First-principles data

When a Bi-for-Se substitution (BiSe) in ordered Mg₀.₂₅Cd₀.₇₅Se₀.₅Te₀.₅ in Amm2 (1 in every 8 substituted) is calculated with DFT-PBEsol, the calculated max. energy gap near E_F is 0.288 eV and the calculated electronic gap between occupied and empty levels is 0.000 eV.
When Mg2Cd3S4Se in Imm2 is calculated with r2SCANh, the calculated max. energy gap near E_F is 2.718 eV and the calculated electronic gap between occupied and empty levels is 2.718 eV.
We ran r2SCAN+D3(BJ) on a Ta-for-Zr substitution (TaZr) in ZrBr₂I₂ in P-1 (1 in every 6 substituted) and found that its calculated max. energy gap near E_F is 1.300 eV and its calculated electronic gap between occupied and empty levels is 0.669 eV.
When Rh substituting for Zn in spinel ZnGa2O4 in Fd-3m (25% Rh) is calculated with B3PW91, the calculated max. energy gap near E_F is 2.939 eV, the calculated electronic gap between occupied and empty levels is 2.939 eV, the M_tot per cell is 3 μ_B and the highest spin moment of any atom is 2.281 μ_B.
We ran DFT-HSE06 on a neutral missing Ga atom (VGa) (site 2 of 2) in In₂Ga₂Al₃P₇ in R3m (periodic cell with 42 atoms) (remark: doubtful: the moment doesn't fit the electron count, so bands are partly filled on this k-mesh) and found that its calculated max. energy gap near E_F is 0.993 eV, its calculated electronic gap between occupied and empty levels is 0.000 eV, its M_tot per cell is 2 μ_B and its highest spin moment of any atom is 0.406 μ_B.
When a Be-for-N substitution (BeN) in CN in Pnnm (1 in every 16 substituted) is calculated with M06-SX, the calculated max. energy gap near E_F is 2.823 eV, the calculated electronic gap between occupied and empty levels is 1.219 eV, the M_tot per cell is 0.993 μ_B and the highest spin moment of any atom is 0.254 μ_B.
When Al₇As₅Sb₂ in R3m is calculated with DFT-HSE06, the calculated max. energy gap near E_F is 1.098 eV and the calculated electronic gap between occupied and empty levels is 1.098 eV.
When a Na-for-Li substitution (NaLi) (site 2 of 2) in Cs₂Li₃GaO₄ in Ibam (1 in every 12 substituted) is calculated with RS-DDH, the calculated max. energy gap near E_F is 6.587 eV and the calculated electronic gap between occupied and empty levels is 6.587 eV.